DFT results

r²SCAN predicts that amorphous Ti35Zr6Te59 oxide (remark: a learned potential made the glass) has a static relative permittivity of 22.2.
r²SCAN gives amorphous Ge0.31Sb0.07Te0.32Se0.3 (remark: a learned potential made the glass) a static relative permittivity of 19.4.
r²SCAN gives amorphous Al0.62B0.2Si0.18O1.59 (remark: a learned potential made the glass) a static relative permittivity of 6.41.
r²SCAN predicts that amorphous Zr0.43Ti0.38Nb0.19O2.095 (remark: a learned potential made the glass) has a static relative permittivity of 25.7.
r²SCAN gives amorphous SiCaOxNy (Si:Ca = 81:19, O:N = 62:38) (remark: a learned potential made the glass) a static relative permittivity of 8.02.
r²SCAN predicts that amorphous Hf0.5Nb0.5O2.25 (remark: a learned potential made the glass) has a static relative permittivity of 19.4.
r²SCAN predicts that amorphous Ge0.16Sb0.21Se0.4S0.23 (remark: a learned potential made the glass) has a static relative permittivity of 13.4.
r²SCAN predicts that amorphous Al0.7Zr0.24Si0.06O1.65 (remark: a learned potential made the glass) has a static relative permittivity of 11.1.